Calculated properties

At the r²SCAN+U level, La2NiTcO6 [P21/c] shows a ferromagnetic stabilization energy relative to the lowest competing magnetic order of -105.4 meV per magnetic atom. At the r²SCAN level, KCuF4 [C2/m] shows a ferromagnetic stabilization energy relative to the lowest competing magnetic order of -306 meV per magnetic atom. At the r²SCAN level, (H3O)CoCl3 [R3c] shows a ferromagnetic stabilization energy relative to the lowest competing magnetic order of -89.6 meV per magnetic atom. At the r²SCAN level, BaCoMnOS2 [P21/m] shows a ferromagnetic stabilization energy relative to the lowest competing magnetic order of -197 meV per magnetic atom. According to r²SCAN+U, Na2CoO3 [Cmc21] has a ferromagnetic stabilization energy relative to the lowest competing magnetic order of -222.7 meV per magnetic atom. According to r²SCAN, Th3MnSb4N2 [P4/nmm] has a ferromagnetic stabilization energy relative to the lowest competing magnetic order of -313 meV per magnetic atom. According to r²SCAN, Li2MnTeSe [I212121] has a ferromagnetic stabilization energy relative to the lowest competing magnetic order of -81 meV per magnetic atom. According to r²SCAN, VCo2Ga5 [P42/m] has a ferromagnetic stabilization energy relative to the lowest competing magnetic order of -49 meV per magnetic atom. At the r²SCAN level, Na3CuMn2Te4 [Cm] shows a ferromagnetic stabilization energy relative to the lowest competing magnetic order of -90 meV per magnetic atom. According to r²SCAN, Ba2NiOsO6 [Fm-3m] has a ferromagnetic stabilization energy relative to the lowest competing magnetic order of 18 meV per magnetic atom. According to r²SCAN, K2MnO2 [Immm] has a ferromagnetic stabilization energy relative to the lowest competing magnetic order of -40 meV per magnetic atom. According to r²SCAN+U, CdNiF4 [P2/c] has a ferromagnetic stabilization energy relative to the lowest competing magnetic order of -3.7 meV per magnetic atom. According to r²SCAN+rVV10, Mn(NH3)S [P-1] has a ferromagnetic stabilization energy relative to the lowest competing magnetic order of -239 meV per magnetic atom. According to r²SCAN, TaVNi2B6 [Amm2] has a ferromagnetic stabilization energy relative to the lowest competing magnetic order of 0.0 meV per magnetic atom. According to r²SCAN, MnPdAs [P4/nmm] has a ferromagnetic stabilization energy relative to the lowest competing magnetic order of 60 meV per magnetic atom. At the r²SCAN+U level, Lu4V3ReO14 [R-3m] shows a ferromagnetic stabilization energy relative to the lowest competing magnetic order of 27 meV per magnetic atom. At the r²SCAN level, U3Ir4Ge4 [Immm] shows a ferromagnetic stabilization energy relative to the lowest competing magnetic order of -31.2 meV per magnetic atom. At the r²SCAN+rVV10 level, Mn3Ni4Be2Tl [I4/mmm] shows a ferromagnetic stabilization energy relative to the lowest competing magnetic order of -157 meV per magnetic atom. At the r²SCAN+U level, Fe2Mo3O12 [Pm] shows a ferromagnetic stabilization energy relative to the lowest competing magnetic order of -4.4 meV per magnetic atom. According to r²SCAN+U, MgV3O6 [P1] has a ferromagnetic stabilization energy relative to the lowest competing magnetic order of 8 meV per magnetic atom. According to r²SCAN, Mn5Fe2S8 [P-42m] has a ferromagnetic stabilization energy relative to the lowest competing magnetic order of -310 meV per magnetic atom. According to r²SCAN, ScMnCo4 [F-43m] has a ferromagnetic stabilization energy relative to the lowest competing magnetic order of 121 meV per magnetic atom. According to GGA-PBE, LiMnCrF6 [Immm] has a ferromagnetic stabilization energy relative to the lowest competing magnetic order of 7 meV per magnetic atom. At the r²SCAN+U level, cobalt monoxide [P63/mmc] shows a ferromagnetic stabilization energy relative to the lowest competing magnetic order of -61 meV per magnetic atom. At the r²SCAN level, cobalt hydroxyphosphate [Cc] shows a ferromagnetic stabilization energy relative to the lowest competing magnetic order of -21 meV per magnetic atom. According to r²SCAN, Li3Mn2NiP3 [P4/nmm] has a ferromagnetic stabilization energy relative to the lowest competing magnetic order of -562 meV per magnetic atom. According to r²SCAN+rVV10, CuFe2O2F4 [P21/c] has a ferromagnetic stabilization energy relative to the lowest competing magnetic order of -127 meV per magnetic atom. According to r²SCAN, LiMn2Ge [P4/mmm] has a ferromagnetic stabilization energy relative to the lowest competing magnetic order of -129 meV per magnetic atom. According to r²SCAN+rVV10, Cr3TeBr4Cl3 [P3m1] has a ferromagnetic stabilization energy relative to the lowest competing magnetic order of -2 meV per magnetic atom. At the r²SCAN+U+rVV10 level, Rb2NiMnBr6 [P4/mbm] shows a ferromagnetic stabilization energy relative to the lowest competing magnetic order of -95 meV per magnetic atom. According to r²SCAN+U, chromium(III) arsenate [Cmmm] has a ferromagnetic stabilization energy relative to the lowest competing magnetic order of -44 meV per magnetic atom. At the r²SCAN+U+rVV10 level, K2MnI6 [P21/c] shows a ferromagnetic stabilization energy relative to the lowest competing magnetic order of 20 meV per magnetic atom.